Simulation summary

| Compound | Symmetry | Case | measured | Theory | Result |
|---|---|---|---|---|---|
| Ca3N2 (calcium nitride) | #12 | point defect C_N (site 2 of 3), 1 of 12 replaced | undoped Ca3N2 (α, anti-bixbyite, Ia-3): band gap = 1.55 eV | HSE06 | calculated largest spacing between adjacent energy levels near the Fermi level 1.551 eV; calculated gap between the highest occupied and lowest unoccupied levels 1.551 eV; total spin magnetic moment of the cell 1 Bohr magnetons |
| Mo3CoNi2Si3 (molybdenum cobalt nickel silicide) | #44 | (100) slab, 7.4-Å-thick slab | - | r2SCAN | mean distance to the closest neighbouring atom 2.292 angstrom; slab thickness d between the centres of the outermost atoms 6.021 angstrom; separation of the closest pair of atoms 2.204 angstrom |
| 6H-SiC | #186 | point defect Mn_Si (site 3 of 3), 1 of 24 replaced | - | DD-RSH-CAM | total spin magnetic moment of the cell 3 Bohr magnetons; largest single-site spin moment (m_max) 3.652 Bohr magnetons |
| Cu3Au-type Ni3In | - | point defect Sn_In, 1 of 8 replaced | - | BLYP | density of electronic states g(E) within roughly 0.4 eV on either side of the Fermi level 1.087 states/eV per atom; spin polarization near EF -26.29 %; total spin magnetic moment of the cell 4.992 Bohr magnetons; largest single-site spin moment (m_max) 0.223 Bohr magnetons |